Relaxed structures from a DFT study of an O vacancy holding one H in amorphous In-Sn-Zn oxide (In:Sn:Zn = 4:1:1)

They can include metastable forms and reference structures, such as a clean host or a free molecule. Learned potentials proposed many of the starting structures, and made any amorphous part.

A periodic cell (HIn40O89Sn10Zn10, charge +1), relaxed in r2SCAN:
150
Lattice="12.4676 0 0 0 12.4676 0 0 0 12.4676" pbc="T T T"
In 6.687 12.416 0.15
O 4.497 0.034 0.738
Sn 4.137 2.078 0.75
O 1.156 7.325 0.832
O 2.028 1.856 0.929
In 10.547 3.498 1.021
O 0.034 12.083 1.01
O 3.709 4.152 1.117
O 2.755 10.497 1.134
O 6.743 10.556 1.101
O 9.652 9.258 1.19
Sn 10.808 10.89 1.204
O 6.839 4.36 1.466
O 9.073 6.732 1.534
In 1.031 9.459 1.503
O 12.177 4.837 1.605
In 6.168 8.542 1.592
In 1.659 3.9 1.817
O 7.622 0.605 1.95
O 11.13 1.847 2.098
In 4.935 5.21 2.425
Zn 2.026 6.799 2.445
In 0.667 0.9 2.493
Zn 9.432 1.123 2.472
O 3.906 6.991 2.463
In 3.963 11.347 2.647
O 4.67 2.187 2.664
Sn 8.096 5.432 2.658
O 11.979 10.167 2.793
O 9.684 4.244 2.911
O 11.508 7.38 2.914
Sn 9.663 8.2 2.913
O 9.736 11.64 2.885
O 6.467 6.592 2.97
O 5.003 9.511 2.963
In 7.568 11.05 2.96
O 7.742 8.946 3.227
In 6.425 1.531 3.423
O 1.381 2.652 3.429
O 1.713 8.551 3.35
O 2.595 0.234 3.574
O 1.456 5.37 3.642
In 11.691 5.423 3.615
O 5.704 12.025 3.767
O 8.38 1.755 4.237
O 4.191 4.36 4.231
O 8.96 6.67 4.193
In 3.693 8.4 4.154
In 3.332 2.136 4.317
H 7.415 4.2 4.364
In 12.46 8.458 4.506
In 11.179 11.266 4.498
O 0.076 0.44 4.603
O 10.24 9.191 4.688
In 7.036 7.618 4.83
O 11.485 3.801 4.929
O 3.401 10.464 4.851
In 9.347 3.55 5.077
Zn 0.371 2.379 5.287
O 7.569 11.066 5.274
O 5.37 2.01 5.367
Sn 2.581 5.125 5.379
O 11.88 6.658 5.547
In 5.41 10.653 5.481
In 1.85 11.733 5.469
O 3.136 7.007 5.574
O 5.36 8.564 5.691
O 0.308 10.2 5.654
In 5.772 4.068 5.818
In 8.192 0.514 5.939
O 2.223 3.116 5.853
O 6.437 6.016 6.049
In 9.985 7.225 6.184
O 10.035 11.904 6.21
O 9.599 5.118 6.507
In 8.941 10.044 6.535
O 8.132 8.089 6.59
O 2.908 0.622 6.744
O 9.323 2.137 6.759
In 11.704 4.737 6.906
O 4.09 4.809 6.897
O 1.317 5.225 7.06
In 4.727 6.914 7.107
In 4.959 0.959 7.226
O 12.042 2.633 7.296
O 5.2 11.338 7.418
O 10.509 8.976 7.477
In 10.952 0.871 7.577
O 7.1 3.843 7.585
Zn 7.745 5.793 7.636
O 0.195 12.211 7.562
O 7.068 0.854 7.677
In 12.378 10.097 7.806
In 2.732 3.543 8.011
O 2.192 10.645 8.127
O 3.194 7.616 8.377
Sn 8.211 2.357 8.516
O 4.582 2.535 8.549
O 8.182 10.319 8.536
In 1.942 0.241 8.629
O 5.998 6.278 8.75
In 1.385 6.47 8.819
O 9.147 6.519 8.83
O 0.374 8.354 8.795
Zn 9.034 8.446 8.854
O 11.833 5.067 9.039
Zn 5.753 4.226 9.092
Sn 3.374 9.423 9.075
O 9.576 0.755 9.235
O 1.55 2.271 9.179
In 6.261 11.056 9.23
Zn 12.089 3.054 9.278
O 9.722 3.37 9.459
O 2.73 4.969 9.52
O 5.29 9.184 9.587
O 11.479 10.78 9.732
O 6.988 2.647 10.092
Sn 10.04 5.265 10.169
In 9.322 11.182 10.205
O 4.596 12.204 10.171
Zn 5.147 1.664 10.313
In 5.701 7.112 10.623
In 11.763 8.677 10.577
O 9.521 9.038 10.656
O 1.754 0.025 10.812
O 11.93 1.688 10.843
O 0.938 6.951 10.827
O 7.405 11.866 10.779
O 2.674 9.589 10.923
Zn 9.963 1.846 10.951
O 5.652 4.762 11.053
In 1.506 2.218 11.329
O 3.625 2.55 11.305
In 12.235 11.994 11.324
In 3.52 4.817 11.431
O 8.409 5.373 11.394
O 10.84 6.889 11.439
O 11.204 4.345 11.648
O 3.984 6.844 11.73
Zn 2.413 7.861 11.78
In 3.314 11.416 11.767
Sn 7.233 3.732 11.926
O 10.152 11.955 12.048
O 1.478 4.35 12.133
Sn 0.033 5.84 12.235
In 8.921 7.67 12.154
O 6.822 7.817 12.235
O 12.185 9.819 12.319
O 6.032 2.053 12.418
O 8.935 2.643 12.404

A periodic cell (HIn40O89Sn10Zn10, charge +1), relaxed in HSE06:
150
Lattice="12.4676 0 0 0 12.4676 0 0 0 12.4676" pbc="T T T"
In 6.696 12.422 0.156
O 4.508 0.031 0.732
Sn 4.148 2.07 0.753
O 1.145 7.32 0.835
O 2.041 1.848 0.92
In 10.543 3.504 1.028
O 0.002 12.117 1.006
O 3.708 4.134 1.124
O 2.702 10.562 1.142
O 6.803 10.576 1.108
O 9.671 9.268 1.204
Sn 10.82 10.893 1.208
O 6.839 4.378 1.453
O 9.063 6.772 1.519
In 1.035 9.452 1.512
O 12.185 4.839 1.607
In 6.231 8.587 1.568
In 1.657 3.883 1.8
O 7.617 0.608 1.961
O 11.127 1.871 2.107
In 4.93 5.196 2.432
In 0.667 0.9 2.487
Zn 9.432 1.132 2.498
Zn 1.99 6.787 2.467
O 3.867 6.929 2.504
Sn 8.098 5.461 2.608
In 3.963 11.341 2.642
O 4.684 2.171 2.66
O 11.994 10.184 2.792
O 9.65 4.26 2.895
O 11.496 7.375 2.93
Sn 9.666 8.21 2.913
O 4.944 9.475 2.853
O 9.754 11.645 2.888
O 6.467 6.574 2.971
In 7.601 11.062 2.968
O 7.739 8.952 3.224
In 6.414 1.496 3.442
O 1.387 2.644 3.41
O 1.706 8.549 3.358
O 2.615 0.243 3.577
In 11.704 5.426 3.621
O 1.445 5.346 3.663
O 5.714 11.984 3.76
In 3.705 8.384 4.127
O 8.362 1.75 4.249
O 4.194 4.346 4.238
O 8.949 6.677 4.167
In 3.334 2.154 4.3
H 7.426 4.162 4.46
In 12.456 8.472 4.505
In 11.19 11.268 4.503
O 0.093 0.428 4.589
O 10.251 9.198 4.671
In 7.036 7.6 4.821
O 3.427 10.456 4.824
O 11.458 3.813 4.925
In 9.318 3.578 5.084
Zn 0.365 2.391 5.27
O 7.581 11.079 5.282
O 5.348 2.008 5.365
Sn 2.586 5.121 5.382
In 1.874 11.724 5.43
O 11.88 6.679 5.543
In 5.42 10.649 5.49
O 3.161 6.991 5.559
O 5.368 8.568 5.647
O 0.321 10.208 5.661
O 2.226 3.115 5.846
In 5.774 4.068 5.825
In 8.205 0.523 5.945
O 6.419 6.027 6.058
In 9.988 7.241 6.149
O 10.037 11.912 6.203
O 9.616 5.15 6.501
In 8.934 10.056 6.548
O 8.148 8.1 6.555
O 2.898 0.576 6.753
O 9.322 2.157 6.758
In 11.697 4.738 6.904
O 4.087 4.802 6.895
O 1.309 5.228 7.055
In 4.714 6.91 7.102
In 4.952 0.959 7.215
O 12.033 2.635 7.292
O 5.245 11.361 7.408
O 10.511 8.987 7.458
O 7.067 0.9 7.646
In 10.938 0.882 7.579
O 7.098 3.86 7.594
Zn 7.735 5.812 7.645
O 0.154 12.201 7.608
In 12.377 10.093 7.821
In 2.738 3.542 8.009
O 2.188 10.634 8.176
O 3.171 7.618 8.358
Sn 8.204 2.37 8.508
O 4.574 2.52 8.54
O 8.183 10.32 8.544
In 1.914 0.231 8.618
O 5.973 6.291 8.755
In 1.378 6.463 8.823
O 0.366 8.358 8.826
O 9.127 6.518 8.864
Zn 9.073 8.448 8.852
O 11.819 5.063 9.034
Zn 5.758 4.223 9.094
Sn 3.346 9.396 9.109
O 9.568 0.767 9.227
O 1.568 2.261 9.174
In 6.247 11.033 9.246
Zn 12.12 3.063 9.267
O 9.7 3.386 9.457
O 2.718 4.955 9.519
O 5.265 9.178 9.569
O 11.474 10.773 9.756
O 6.992 2.643 10.09
Sn 10.037 5.265 10.176
In 9.318 11.185 10.213
O 4.607 12.187 10.197
Zn 5.145 1.653 10.309
In 5.702 7.096 10.632
In 11.768 8.689 10.603
O 9.535 9.039 10.659
O 1.742 0.016 10.807
O 11.944 1.699 10.838
O 0.946 6.926 10.832
O 7.397 11.837 10.79
Zn 9.972 1.888 10.926
O 2.705 9.57 10.963
O 5.655 4.75 11.054
In 1.521 2.199 11.324
O 3.629 2.543 11.315
In 12.221 12.006 11.326
In 3.52 4.796 11.424
O 8.415 5.362 11.404
O 10.851 6.89 11.438
O 11.195 4.359 11.662
O 3.986 6.814 11.713
Zn 2.417 7.831 11.796
In 3.301 11.425 11.771
Sn 7.236 3.726 11.921
O 1.477 4.339 12.134
In 8.935 7.679 12.139
O 10.156 11.931 12.05
Sn 0.036 5.832 12.233
O 6.837 7.831 12.215
O 12.197 9.823 12.337
O 6.037 2.052 12.419
O 8.941 2.662 12.399

A periodic cell (HIn40O89Sn10Zn10, charge -1), relaxed in r2SCAN:
150
Lattice="12.4676 0 0 0 12.4676 0 0 0 12.4676" pbc="T T T"
O 6.069 2.171 0.146
In 6.735 0.019 0.162
O 4.538 0.039 0.629
Sn 4.133 2.088 0.799
O 1.194 7.336 0.847
O 2.006 1.872 0.94
In 10.579 3.481 1.024
O 0.016 12.104 0.996
O 2.73 10.585 1.099
O 6.798 10.597 1.095
O 3.755 4.144 1.211
O 9.676 9.235 1.202
Sn 10.818 10.873 1.215
O 9.083 6.704 1.498
In 1.066 9.48 1.524
O 12.186 4.841 1.623
In 6.25 8.569 1.566
In 1.666 3.895 1.897
O 7.638 0.646 1.956
Sn 7.881 5.112 1.97
O 11.16 1.852 2.127
In 0.664 0.867 2.514
Zn 9.455 1.14 2.531
Zn 1.913 6.774 2.528
O 3.801 6.86 2.633
In 4.015 11.414 2.59
O 4.468 1.856 2.724
In 4.885 5.149 2.702
O 6.539 6.562 2.697
O 9.575 4.278 2.835
O 4.89 9.482 2.8
O 12.027 10.22 2.801
O 11.513 7.4 2.882
Sn 9.617 8.129 2.915
O 9.744 11.642 2.862
O 6.541 3.851 2.989
In 7.578 11.11 2.966
O 7.721 8.96 3.225
In 6.442 1.744 3.349
O 1.687 8.561 3.377
O 1.379 2.602 3.478
O 2.51 0.112 3.592
In 11.519 5.444 3.602
O 1.354 5.335 3.708
O 5.73 12.025 3.749
In 3.69 8.394 4.139
O 8.444 1.662 4.234
O 9.083 6.706 4.281
In 3.273 2.035 4.445
O 4.034 4.215 4.365
In 12.406 8.468 4.503
In 11.148 11.281 4.504
O 0.03 0.442 4.632
In 7.106 7.457 4.721
O 10.242 9.256 4.651
O 11.407 3.801 4.914
O 3.43 10.402 4.911
In 9.274 3.585 5.067
H 7.516 3.849 5.176
Zn 0.302 2.374 5.28
O 7.567 11.074 5.284
O 5.337 1.929 5.417
Sn 2.515 5.107 5.423
In 5.448 10.614 5.434
O 5.423 8.504 5.548
In 1.847 11.652 5.456
O 11.873 6.663 5.551
O 3.129 6.981 5.585
O 0.295 10.192 5.676
O 2.131 3.102 5.942
In 5.767 3.981 5.877
In 8.138 0.532 5.954
O 6.408 5.963 5.998
In 9.968 7.202 6.234
O 9.998 11.909 6.219
In 8.93 10.017 6.49
O 9.621 5.111 6.586
O 8.091 8.081 6.575
O 2.88 0.596 6.697
O 9.262 2.128 6.82
In 11.7 4.741 6.901
O 4.112 4.805 6.971
In 4.753 6.932 7.04
O 1.308 5.251 7.114
In 4.924 0.89 7.254
O 12.007 2.636 7.303
O 5.181 11.257 7.399
O 10.508 8.997 7.461
In 10.901 0.879 7.561
Zn 7.756 5.793 7.637
O 0.148 12.223 7.598
O 7.032 0.817 7.746
O 7.05 3.879 7.768
In 12.362 10.101 7.814
In 2.722 3.561 8.047
O 2.176 10.669 8.119
O 3.242 7.666 8.356
O 4.549 2.505 8.541
O 8.2 10.336 8.527
In 1.906 0.27 8.608
Sn 8.18 2.357 8.575
O 6.018 6.382 8.707
In 1.449 6.505 8.841
O 9.223 6.567 8.764
O 0.374 8.347 8.79
Zn 9.028 8.474 8.842
O 11.871 5.058 9.045
Sn 3.43 9.486 9.028
Zn 5.628 4.337 9.059
O 1.54 2.292 9.2
In 6.298 11.11 9.202
O 9.58 0.737 9.265
Zn 12.062 3.039 9.282
O 9.733 3.367 9.47
O 2.798 4.995 9.564
O 5.321 9.243 9.608
O 11.507 10.772 9.751
Sn 10.096 5.29 10.117
O 4.579 12.241 10.071
O 7.011 2.522 10.211
In 9.331 11.179 10.214
Zn 5.131 1.697 10.294
In 5.721 7.178 10.593
In 11.796 8.688 10.584
O 9.551 9.048 10.642
O 1.762 0.043 10.794
O 0.993 6.957 10.843
O 7.407 11.866 10.796
O 11.953 1.69 10.859
Zn 9.987 1.802 10.95
O 2.708 9.599 10.881
O 5.66 4.783 10.99
O 8.436 5.453 11.233
O 3.653 2.564 11.34
In 12.252 11.996 11.335
In 1.52 2.241 11.351
O 10.897 6.909 11.43
In 3.563 4.847 11.509
O 11.231 4.372 11.652
In 3.334 11.431 11.715
O 4.035 6.884 11.758
Zn 2.452 7.889 11.789
Sn 7.3 3.767 11.882
O 10.163 11.931 12.049
In 8.97 7.678 12.136
O 1.526 4.373 12.184
O 6.873 7.867 12.174
Sn 0.065 5.851 12.254
O 12.217 9.816 12.332
O 9.004 2.615 12.37

A periodic cell (HIn40O89Sn10Zn10, charge -1), relaxed in HSE06:
150
Lattice="12.4676 0 0 0 12.4676 0 0 0 12.4676" pbc="T T T"
O 6.059 2.142 0.086
In 6.724 12.462 0.17
O 4.537 0.03 0.642
Sn 4.141 2.078 0.79
O 2.017 1.861 0.928
O 1.179 7.33 0.857
In 10.57 3.496 1.034
O 12.45 12.127 1
O 2.688 10.632 1.127
O 6.828 10.592 1.109
O 3.751 4.127 1.206
O 9.691 9.23 1.218
Sn 10.821 10.866 1.223
O 9.048 6.724 1.5
In 1.066 9.476 1.537
O 12.197 4.842 1.621
In 6.277 8.576 1.568
In 1.667 3.879 1.871
O 7.624 0.647 1.956
Sn 7.871 5.119 1.96
O 11.152 1.873 2.127
In 0.66 0.869 2.51
Zn 9.452 1.137 2.535
Zn 1.905 6.774 2.545
In 4.012 11.403 2.607
O 4.488 1.861 2.708
In 4.878 5.144 2.691
O 6.533 6.556 2.69
O 3.79 6.839 2.65
O 4.853 9.456 2.737
O 9.564 4.302 2.82
O 12.033 10.229 2.802
O 11.496 7.394 2.9
Sn 9.61 8.128 2.918
O 9.749 11.642 2.865
O 6.535 3.853 2.96
In 7.585 11.116 2.975
O 7.718 8.966 3.23
In 6.447 1.752 3.347
O 1.682 8.561 3.388
O 1.383 2.602 3.453
O 2.526 0.135 3.603
In 11.556 5.445 3.604
O 1.359 5.321 3.716
O 5.734 12.002 3.752
In 3.699 8.391 4.129
O 8.429 1.676 4.238
O 9.058 6.729 4.279
In 3.281 2.064 4.41
O 4.035 4.225 4.36
In 12.399 8.483 4.502
In 11.154 11.278 4.508
O 0.037 0.433 4.617
O 10.251 9.26 4.644
In 7.098 7.464 4.724
O 11.401 3.813 4.908
O 3.45 10.409 4.886
In 9.272 3.607 5.068
H 7.514 3.891 5.132
Zn 0.308 2.381 5.267
O 7.583 11.085 5.289
O 5.317 1.957 5.405
Sn 2.521 5.106 5.424
In 5.459 10.62 5.447
In 1.868 11.655 5.436
O 11.872 6.686 5.546
O 5.424 8.517 5.537
O 3.15 6.971 5.574
O 0.312 10.201 5.684
In 8.162 0.541 5.949
O 2.145 3.095 5.929
In 5.766 3.997 5.875
O 6.388 5.981 6
In 9.969 7.219 6.199
O 10.007 11.913 6.217
In 8.923 10.03 6.509
O 9.641 5.137 6.569
O 8.105 8.09 6.569
O 2.882 0.556 6.729
O 9.288 2.144 6.804
In 11.695 4.74 6.896
O 4.1 4.798 6.958
In 4.734 6.922 7.048
O 1.297 5.248 7.097
In 4.936 0.912 7.235
O 12.007 2.637 7.298
O 5.249 11.314 7.384
O 10.511 9.007 7.451
In 10.903 0.882 7.565
Zn 7.749 5.823 7.641
O 0.128 12.209 7.639
O 7.049 0.89 7.694
O 7.068 3.898 7.739
In 12.361 10.095 7.829
In 2.739 3.545 8.04
O 2.182 10.646 8.175
O 3.202 7.636 8.35
Sn 8.194 2.38 8.546
O 4.562 2.498 8.546
O 8.191 10.336 8.541
In 1.898 0.245 8.613
O 5.997 6.38 8.716
In 1.416 6.476 8.848
O 9.218 6.56 8.785
O 0.378 8.359 8.835
Zn 9.063 8.473 8.844
O 11.866 5.061 9.039
Zn 5.678 4.303 9.077
Sn 3.366 9.419 9.09
O 1.563 2.271 9.193
In 6.265 11.067 9.226
O 9.578 0.751 9.254
Zn 12.103 3.047 9.266
O 9.733 3.387 9.454
O 2.757 4.961 9.558
O 5.274 9.22 9.584
O 11.494 10.768 9.774
Sn 10.1 5.293 10.122
O 4.591 12.219 10.12
O 7.027 2.571 10.177
In 9.317 11.183 10.222
Zn 5.149 1.68 10.309
In 5.723 7.144 10.608
In 11.786 8.702 10.614
O 9.55 9.044 10.653
O 1.746 0.024 10.8
O 7.391 11.843 10.8
O 11.968 1.696 10.851
Zn 10 1.858 10.915
O 0.995 6.927 10.851
O 2.72 9.576 10.948
O 5.664 4.774 11.002
O 8.448 5.449 11.241
In 1.531 2.218 11.344
O 3.648 2.557 11.343
In 12.23 12.005 11.343
O 10.905 6.911 11.437
In 3.555 4.819 11.485
O 11.223 4.384 11.662
O 4.025 6.843 11.729
In 3.315 11.436 11.737
Zn 2.447 7.848 11.82
Sn 7.31 3.768 11.885
In 8.97 7.673 12.136
O 10.16 11.897 12.055
O 1.521 4.36 12.184
O 6.871 7.874 12.166
Sn 0.065 5.841 12.255
O 9.015 2.634 12.361
O 12.222 9.817 12.353

A periodic cell (HIn40O89Sn10Zn10, charge +1), relaxed in r2SCAN:
150
Lattice="12.4676 0 0 0 12.4676 0 0 0 12.4676" pbc="T T T"
O 8.995 2.459 0.032
O 6.023 2.027 0.408
O 4.226 0.118 0.67
Sn 4 2.134 0.793
O 1.302 7.323 0.803
O 1.915 1.979 0.901
O 2.992 10.146 0.927
O 0.262 11.867 0.949
In 10.642 3.527 1.02
Zn 9.549 0.783 1.169
O 3.718 4.219 1.218
O 9.542 9.287 1.208
O 6.098 10.499 1.161
Sn 10.936 10.717 1.208
O 7.693 0.29 1.522
In 1.149 9.464 1.499
O 12.268 4.9 1.611
O 8.969 6.753 1.589
In 5.87 8.385 1.737
O 11.188 1.692 1.777
O 6.923 4.053 1.804
In 1.662 3.931 1.899
In 0.652 0.844 2.406
Zn 2.209 6.814 2.391
In 4.158 11.285 2.385
O 4.126 7.046 2.47
In 4.985 5.099 2.622
In 6.535 1.623 2.697
O 4.532 2.113 2.745
O 9.762 11.632 2.744
O 9.875 4.312 2.822
Sn 8.198 5.36 2.76
O 12.085 10.17 2.841
In 7.511 11.01 2.772
O 11.451 7.444 2.881
Sn 9.57 8.212 2.93
O 6.528 6.432 3.142
O 7.635 8.942 3.226
O 4.975 9.55 3.313
O 2.53 12.377 3.309
O 1.764 8.512 3.36
H 9.007 1.183 3.533
O 1.389 2.561 3.453
O 5.816 12.156 3.548
O 1.587 5.38 3.623
In 11.713 5.499 3.607
O 8.281 1.653 3.984
O 9.008 6.695 4.27
In 3.632 8.355 4.347
In 3.238 1.901 4.371
O 4.285 4.212 4.388
In 12.438 8.555 4.425
In 11.06 11.367 4.45
O 0.037 0.463 4.534
O 10.16 9.265 4.66
In 7.072 7.555 4.938
O 11.435 3.942 4.992
In 1.795 11.606 5.218
Zn 0.264 2.418 5.258
In 9.221 3.799 5.275
O 3.301 10.212 5.321
Sn 2.629 5.001 5.414
In 5.345 10.54 5.4
O 7.357 11.107 5.419
O 11.96 6.752 5.513
O 5.842 1.851 5.597
O 3.254 6.83 5.629
O 0.191 10.268 5.644
In 7.739 0.676 5.845
O 5.411 8.452 5.81
O 2.129 3.108 5.916
In 5.89 3.937 5.979
O 9.812 12.066 6.047
O 3.025 0.619 6.057
O 6.549 5.907 6.189
In 10.095 7.408 6.177
In 8.887 10.163 6.538
O 9.664 5.358 6.731
O 8.188 8.124 6.667
O 8.959 2.156 6.794
O 4.18 4.668 7.018
In 11.762 4.865 6.958
In 4.828 0.735 7.118
O 1.381 5.292 7.167
In 4.79 6.84 7.19
O 11.819 2.694 7.254
In 10.728 0.936 7.446
O 10.509 9.131 7.483
O 4.972 11.097 7.575
O 0.036 12.379 7.64
Zn 7.876 5.848 7.706
In 12.422 10.235 7.829
O 6.862 0.66 7.944
O 6.97 3.849 7.965
In 2.71 3.653 8.131
O 2.139 10.956 8.06
O 3.296 7.899 8.247
In 1.836 0.527 8.56
O 3.787 1.74 8.573
O 8.268 10.355 8.556
Sn 8.037 2.237 8.691
O 0.327 8.392 8.694
Sn 3.591 9.785 8.734
In 1.584 6.698 8.791
Zn 9.024 8.467 8.842
O 6.009 6.513 8.918
O 11.699 5.088 9.084
O 9.519 0.742 9.249
O 1.329 2.53 9.2
Zn 11.897 3.097 9.242
O 8.934 6.56 9.193
In 6.442 11.218 9.206
O 9.57 3.348 9.549
Zn 6.034 4.643 9.453
O 2.945 5.175 9.542
O 5.369 9.414 9.651
O 11.565 10.79 9.839
Zn 4.944 1.687 10.214
In 9.45 11.15 10.236
O 6.834 2.424 10.329
Sn 10.002 5.24 10.296
In 11.776 8.632 10.541
O 2.691 9.698 10.575
O 4.938 12.202 10.556
In 5.649 7.589 10.664
O 9.578 9.025 10.675
O 1.811 0.19 10.751
O 0.946 7.052 10.785
O 11.906 1.682 10.881
Zn 9.98 1.879 10.903
O 7.593 11.723 10.874
In 1.447 2.396 11.314
O 3.635 2.659 11.328
O 5.71 4.712 11.324
In 12.319 12.08 11.333
In 3.595 4.973 11.524
O 10.835 6.862 11.529
Zn 2.447 8.073 11.642
O 11.311 4.319 11.654
O 8.483 5.124 11.678
In 3.245 11.38 11.66
O 4.01 7.017 11.764
Sn 7.226 3.567 12.121
O 1.568 4.46 12.12
Sn 0.107 5.902 12.233
In 8.903 7.705 12.205
O 10.246 11.948 12.175
O 6.811 7.871 12.361
O 12.174 9.613 12.39
In 6.341 12.224 12.38

A periodic cell (HIn40O89Sn10Zn10, charge +1), relaxed in HSE06:
150
Lattice="12.4676 0 0 0 12.4676 0 0 0 12.4676" pbc="T T T"
O 9.002 2.47 0.046
O 6.033 2.027 0.444
O 4.237 0.113 0.673
Sn 4.012 2.129 0.798
O 1.314 7.313 0.798
O 1.931 1.981 0.898
O 2.951 10.164 0.919
O 0.235 11.88 0.934
In 10.662 3.534 1.012
O 6.087 10.466 1.123
Zn 9.558 0.794 1.167
O 3.722 4.197 1.235
O 9.53 9.324 1.238
Sn 10.947 10.726 1.216
O 7.692 0.248 1.484
In 1.14 9.431 1.504
O 12.302 4.909 1.606
O 8.934 6.803 1.592
In 5.867 8.357 1.735
O 11.214 1.71 1.756
O 6.928 4.122 1.765
In 1.671 3.923 1.896
In 0.657 0.84 2.392
Zn 2.229 6.804 2.39
O 4.151 7.017 2.447
In 4.145 11.256 2.371
In 5.006 5.083 2.621
In 6.512 1.518 2.696
Sn 8.209 5.375 2.744
In 7.521 10.966 2.68
O 9.78 11.65 2.743
O 4.543 2.079 2.752
O 9.901 4.378 2.756
O 12.101 10.181 2.839
O 11.441 7.457 2.882
Sn 9.568 8.225 2.94
O 6.539 6.414 3.176
O 7.634 8.952 3.239
O 4.951 9.516 3.276
O 2.52 12.352 3.27
O 1.4 2.551 3.439
O 1.766 8.495 3.364
H 8.926 1.027 3.541
O 5.835 12.074 3.523
O 1.608 5.366 3.623
In 11.712 5.514 3.594
O 8.228 1.55 3.965
O 9.011 6.711 4.261
In 3.634 8.35 4.348
In 3.231 1.918 4.357
O 4.301 4.203 4.389
In 12.437 8.571 4.418
O 0.047 0.459 4.517
In 11.068 11.376 4.454
O 10.173 9.283 4.648
O 11.421 3.972 4.986
In 7.079 7.534 4.95
Zn 0.251 2.437 5.233
In 1.817 11.604 5.172
In 9.18 3.845 5.298
O 3.325 10.218 5.291
Sn 2.643 4.998 5.41
In 5.359 10.524 5.39
O 11.96 6.781 5.496
O 7.322 11.143 5.538
O 5.844 1.859 5.644
O 3.287 6.813 5.612
O 0.216 10.28 5.644
O 5.418 8.445 5.792
In 7.725 0.697 5.878
O 2.123 3.121 5.908
O 3.067 0.609 5.979
In 5.886 3.938 6.005
O 9.829 12.062 6.051
O 6.544 5.906 6.217
In 10.107 7.433 6.159
O 8.208 8.146 6.639
In 8.889 10.181 6.554
O 9.69 5.399 6.732
O 8.948 2.146 6.823
O 4.167 4.665 7.018
In 11.762 4.867 6.951
In 4.808 0.725 7.122
O 11.806 2.695 7.247
O 1.375 5.31 7.159
In 4.79 6.843 7.195
In 10.716 0.941 7.455
O 10.518 9.142 7.475
O 4.957 11.1 7.582
Zn 7.906 5.832 7.704
O 0.012 12.381 7.701
In 12.424 10.243 7.836
O 6.835 0.677 7.98
O 6.985 3.857 7.987
In 2.691 3.659 8.125
O 2.146 10.974 8.082
O 3.288 7.923 8.219
In 1.81 0.521 8.607
O 3.753 1.722 8.562
O 8.279 10.355 8.568
Sn 8.03 2.235 8.711
O 0.334 8.418 8.724
Sn 3.594 9.797 8.735
In 1.588 6.716 8.786
Zn 9.048 8.466 8.842
O 5.976 6.532 8.937
O 11.672 5.088 9.075
O 1.329 2.533 9.211
Zn 11.899 3.111 9.236
O 8.927 6.56 9.207
In 6.445 11.217 9.189
O 9.515 0.748 9.26
Zn 6.076 4.677 9.481
O 2.915 5.17 9.539
O 9.562 3.355 9.553
O 5.372 9.42 9.63
O 11.561 10.793 9.874
Zn 4.938 1.678 10.206
In 9.445 11.149 10.248
O 6.84 2.416 10.348
Sn 9.997 5.245 10.303
In 11.779 8.642 10.565
O 2.73 9.701 10.578
O 4.931 12.194 10.565
In 5.643 7.624 10.666
O 9.586 9.026 10.684
O 1.794 0.19 10.773
O 0.941 7.049 10.782
O 11.912 1.705 10.895
Zn 9.978 1.904 10.902
O 7.579 11.695 10.865
In 1.457 2.405 11.322
O 3.639 2.646 11.34
O 5.7 4.675 11.339
In 12.29 12.115 11.338
In 3.6 4.964 11.51
O 10.837 6.864 11.537
Zn 2.452 8.066 11.632
O 11.313 4.341 11.66
O 8.474 5.102 11.657
O 4.012 7.002 11.731
In 3.232 11.388 11.665
Sn 7.227 3.564 12.138
O 1.579 4.462 12.116
Sn 0.117 5.903 12.229
In 8.91 7.741 12.217
O 10.239 11.939 12.183
O 6.812 7.872 12.356
O 12.157 9.584 12.428
In 6.327 12.199 12.357
